r²SCAN+rVV10 run on Fr3Rb2AuSb2 (R-3m) finished: energy above hull = 0.0 meV/atom, density = 6.16 g/cm³, formation energy with spin-orbit coupling = -0.583 eV/atom
DFT-r2SCAN run on scandium magnesium copper germanide Sc₃Mg₃CuGe₂ (P-62m) finished: mean interband ε2 from 800 to 2500 nm = 26
r²SCAN+rVV10 run on zirconium(IV) telluride (ZrTe₂) (C2/m) finished: reflectance (450 nm) = 35 %, reflectance (550 nm) = 45 %, reflectance (633 nm) = 50 %, reflectance (650 nm) = 50 %
DFT-r2SCAN run on Ca-Ag-Zn compound CaAgZn (C2/m) finished: elastic constant (C11) = 74.1 GPa, elastic constant (C12) = 48.5 GPa, elastic constant (C13) = 35.3 GPa, elastic constant (C22) = 82.1 GPa, elastic constant (C23) = 43.1 GPa, elastic constant (C33) = 72.6 GPa
DFT-r2SCAN run on Y-Mg-Pd compound Y₃MgPd₂ (P4/mmm) finished: states at the Fermi level per eV per atom of its element (Y 4d) = 0.85, states at the Fermi level per eV per atom of its element (Pd 4d) = 0.23
r²SCAN+U run on BiCoSbO₆ (P4₂nm) finished: field gradient Vzz (Bi) = 11.7 ×10²¹ V/m², field gradient's asymmetry (Bi) = 0.88, quadrupole coupling size (Bi) = 119 MHz, highest NQR line (Bi) = 18.6 MHz, field gradient Vzz (Co) = -11.6 ×10²¹ V/m², field gradient's asymmetry (Co) = 0.06
DFT-r2SCAN run on YSc3Zn4 (P4/mmm) finished: interband ε2 (3 eV) = 12, interband ε2 (5 eV) = 6.1
DFT-r2SCAN run on yttrium manganese germanide YMnGe₂ (Cmmm) finished: energy of formation = -0.59 eV per atom
r²SCAN+rVV10 run on K₄SnTe₂Se₂ (Pnma) finished: shear modulus = 8.2 GPa, Young's modulus = 20.8 GPa, Poisson ratio = 0.27, density = 3.46 g/cm³, hydrostatic bulk modulus = 14.5 GPa, universal anisotropy index = 1.1
DFT-r2SCAN run on Y-Ru-Ga compound Y₃Ru₄Ga₄ (I-43m) finished: unscreened plasma energy of free electrons = 2.37 eV, lowest plasmon = 13.30 eV, sunlight absorbed by an opaque piece = 44 %, daylight through a 10 nm film = 30 %, mean interband ε2 from 800 to 2500 nm = 44
r²SCAN+rVV10 shifted to the HSE06 gap run on K₂SnAsH (P2₁/m) finished: refractive index at long wavelengths = 2.51, electronic permittivity = 6.31, refractive index at 589 nm = 2.91, birefringence at long wavelengths = 0.581, birefringence at 589 nm = 1.113, onset of direct absorption at 1 per μm = 1.28 eV
r²SCAN+rVV10 run on SiPF (P3m1) finished: bulk modulus = 32 GPa
r²SCAN+rVV10 run on K₃AtBr₂ (P-3m1) finished: field gradient Vzz (At) = 13.2 ×10²¹ V/m², field gradient's asymmetry (At) = 0.00, field gradient Vzz (Br) = -1.48 ×10²¹ V/m², field gradient's asymmetry (Br) = 0.00, quadrupole coupling size (Br) = 11.0 MHz, highest NQR line (Br) = 5.52 MHz
DFT-r2SCAN run on Er-Pd-Pb compound Er₂Pd₂Pb (P4/mbm) finished: mean Bader basin volume (Er) = 15.9 Å³, mean Bader basin volume (Pd) = 23.5 Å³, mean Bader basin volume (Pb) = 29.6 Å³
DFT-r2SCAN run on WRh5 (Cmmm) finished: states at the Fermi level = 0.71 per eV per atom
DFT-r2SCAN run on W-Co-Rh compound W₂Co₅Rh (Amm2) finished: field gradient Vzz (Rh) = 2.61 ×10²¹ V/m², field gradient's asymmetry (Rh) = 0.69